Computed values

Zr₂Au (I4/mmm), at the r2SCAN equilibrium geometry by r2SCAN + Boltzmann transport with a constant mean free path (remark: not checked against measurements; the lattice has imaginary phonons at 295 K in one or more functionals) => relative resistivity change in a transverse magnetic field (orbital effect, averaged over three axes, B times mean free path of 100 T nm) 1.1 %, relative resistivity change in a transverse magnetic field (orbital effect, averaged over three axes, B times mean free path of 1000 T nm) 33 %, orbital Δρ/ρ (B ∥ I, three-axis average, Bℓ = 100 T nm) 0.72 %, orbital Δρ/ρ (B ∥ I, three-axis average, Bℓ = 1000 T nm) 16 %
a-GaZnO (Ga:Zn = 1:5), O atom (bonded to 1 Ga and 2 Zn; 3.55 Å from the defect) at an O vacancy holding two H (charge 0; as two H on metals; the missing O was bonded to 2 Ga and 1 Zn; nearest metals Ga at 1.7 Å, Zn at 1.9 Å, Ga at 2.9 Å, Zn at 3.4 Å and Zn at 3.6 Å) by r2SCAN (remark: not checked against measurements; a learned potential made the glass; includes a lasting rearrangement of the glass; with the core hole its sign may differ) => O 1s binding energy shift in the initial-state approximation, relative to the O mean in the pristine film -0.68 eV, initial-state O 1s core-level binding energy shift relative to the same atom in the defect-free structure -0.18 eV